Calculated properties

We ran r2SCAN+rVV10 on the etch step (*CH2)SiF2(CH3) + HF(g) + H2O(g) → *CH3 + H2O(g) + SiF3(CH3)(g) (HF breaking the last Si-C back bond, with H2O as the proton's relay) on hydroxylated α-cristobalite SiO2(101) with 4.9 single silanols per nm² (1.63 nm^2 surface supercell) (remark: this method missed its lab check on barriers) and found that its forward activation barrier starting from the adsorbed reactant is 1.87 eV, its relative energy of the transition state, with the separated reactants as zero is 0.55 eV and its barrier for the reverse step, starting from the adsorbed products is 2.81 eV.

We ran rev-vdW-DF2//r2SCAN+rVV10 on the reaction SiH3Cl(g) → SiH2Cl* + H* (dissociative adsorption; SiH2Cl goes to the Ge rest atom and H to the Ge adatom) at an adatom and the nearest rest atom (bare Ge and bare Ge) on clean Ge(111)-2×2 with adatoms (1.66 nm² cell) (remark: r2SCAN+rVV10 missed its lab check on barriers) and found that its surface reaction barrier from the adsorbed reactant, E_act is 0.72 eV, its ΔE‡ measured from the infinitely separated reactants is 0.41 eV, its reverse activation energy is 0.40 eV and its overall barrier height, largest energy difference between any state and a later, higher one is 0.72 eV.

When the ligand transfer F* + Si(CH3)3(NMe2) → NMe2* + SiF(CH3)3, which hands NMe2 to a top Hf atom (originally bonded to 5 F and 3 O) on fluorinated monoclinic HfO2(-111), with 18.3 F per nm² (1.31 nm² cell) is calculated with r2SCAN+rVV10 (remark: this method missed its lab check on barriers; a lower path may exist; the starting site has a lower form; the surface is metastable, as it has a lower form), the forward activation barrier starting from the adsorbed reactant is 1.18 eV, the relative energy of the transition state, with the separated reactants as zero is 0.53 eV, the barrier for the reverse step, starting from the adsorbed products is 0.79 eV and the highest overall barrier between any state and a later state, with the desorption step counted is 1.18 eV.